Computed values

Formula  Method  Remark  Result
interface between Os (0001) and X1 oxyorthosilicate-structured La2SiO5 (−101)  r²SCAN+rVV10 with HSE06 band edges  -  electron barrier 3.24 eV
orthorhombic YSi (010) contact to tetragonal TeO2 (101), fit 2  r²SCAN+rVV10 with HSE06 band edges  this method failed a lab check: a barrier's change between two metals on one substrate  electron barrier 1.01 eV; hole barrier 3.11 eV
TiSi on CdSe(0001)  r²SCAN with HSE06 band edges  this method failed a lab check: a barrier's change between two contacts on one III–V crystal; this method failed a lab check: a barrier's change between two nitrides or other such compounds on Si or Ge  electron barrier -0.331 eV; hole barrier 1.75 eV
Fm-3m Pt(111) on P-3m1 BaMg2P2(0001)  r²SCAN+rVV10 with HSE06 band edges  this method failed a lab check: a barrier's change between two metals on one substrate  electron barrier 0.360 eV; hole barrier 1.40 eV